First-principles data

amorphous InGaZnO4 of low density (4.75 g/cm³), Ga atom (bonded to 5 O; to 4 O without the defect; 2.44 Å from the defect) at interstitial H (charge -1; as a hydroxyl; nearest metals Ga at 2.4 Å, Zn at 2.6 Å, In at 2.8 Å, Zn at 3.3 Å and Zn at 3.4 Å) by HSE06 on r2SCAN geometries (remark: such values missed their lab check; a learned potential made the glass; metals trap two of the electrons, and in HSE06 such forms are almost never as stable as charge +1; includes a lasting rearrangement of the glass) => quadrupole coupling C_Q of ⁷¹Ga -32.1 MHz